Calculated properties

We ran evGW@r²SCAN on GaIn2P3 (I-4m2, No. 119) (under 2 GPa) and found that its calculated smallest direct gap is 1.952 eV.
When Rh2ScCa (P4/mmm, No. 123) is calculated with DFT-LDA, the ΔEf is -0.70 eV atom⁻¹.
We ran DFT (PBEsol) on Cu3NbSeTe3 (R3m) and found that its θD from the mean sound velocity is 224.4 K.
We ran HSE06 hybrid DFT on Zn4CdS3Te2 (R3m, No. 160) (under 4 GPa) and found that its mean atomic volume is 23.1 Å³/atom.
We ran r2SCAN meta-GGA on MoWTa2P4 (P3m1, No. 156) and found that its near-Fermi-level density of states (DOS, window half-width ≈ 0.2 eV) is 0.414 states/eV per atom.
We ran r²SCAN+D3(BJ)-ATM on TaCs2OF5 (I4mm, No. 107) and found that its ΔEf is -3.34 eV atom⁻¹.
When ZnCdS2 (P3m1, No. 156) (-1% equibiaxial strain in (0001)) is calculated with r2SCAN meta-GGA, the out-of-plane strain normal to (0001) is 0.730 %.
We ran r2SCAN meta-GGA on Rh3NiGa2 (P-3m1) and found that its ΔEf is -0.54 eV atom⁻¹.